First-principles data

Q: What does r²SCAN give for Hf3Rh2C2 (space group I4/mmm)?
A: The ΔEf is -0.97 eV/atom.

Q: What does HSE give for RhO(OH) (space group P212121)?
A: The computed lowest direct bandgap is 2.77 eV.

Task: estimate the HSE result for VTbO3 (space group Pnma).
Answer: mass density 7.60 g/cm³

Task: estimate the r2SCAN+rVV10 result for Hg2AgRbI6 (space group P1).
Answer: mass density 5.72 g/cm³ and cohesive energy of the solid 2.01 eV/atom